Calculated properties

* TaC(001)/m-HfO2(001)/TaC(001) stack, model's only Hf atom bonded to four O and one C in the monoclinic HfO2(001) in a stack: PBEsol on r2SCAN geometries (remark: atoms' shifts narrowly missed their lab check; one small model of the interface; the shift's zero is unsure by a few tenths of an eV; the frozen core made Hf's shifts 21% too large in test molecules) initial-state Hf 4f binding-energy shift (relative to the mean line 3 to 5.5 Å from the metal in the monoclinic HfO2(001)) 0.06 eV
* a-InGaZnO4 (cooling rate 3 K/ps), O atom (bonded to 1 In, 2 Ga and 1 Zn; 3.79 Å from the defect) at an O vacancy holding one H (charge -1; as H on metal; the missing O was bonded to 2 Ga and 2 Zn; nearest metals Zn at 1.3 Å, Zn at 1.6 Å, Ga at 2.3 Å, In at 2.8 Å and Ga at 3.2 Å): r²SCAN (remark: such values missed their lab check; a learned potential made the glass; it may ionize in a larger cell; metals trap two of the electrons, and in HSE06 such forms are almost never as stable as charge +1; the sign means little, as η is near 1) nuclear quadrupole coupling constant C_Q of ¹⁷O -3.05 MHz, asymmetry parameter of the nuclear quadrupole interaction 0.90